Formula & Case & Functional & Remark & Impurity segregation energy with respect to the substitutional position in bulk Mo (negative = attractive) [eV] \\
\hline
Rh at the Σ9 symmetric tilt boundary with GB plane (114) and tilt axis [1$\bar{1}$0] in bcc Mo & substituting for Mo 2.1 Å from the boundary plane, one solute atom per 0.84 nm² & r2SCAN meta-GGA & this method missed its lab check & -0.74 \\
Ru at the coincidence interface of Mo(001) with TiN(001) & substituting for Mo 3.1 Å from the interface plane, one solute atom per 0.79 nm², matched at 8:9 surface cells, rotated by 45°, TiN strained by -0.7% and -0.7% & r2SCAN meta-GGA & not checked against measurements; an idealized interface, with no sites tried inside the TiN & -1.09 \\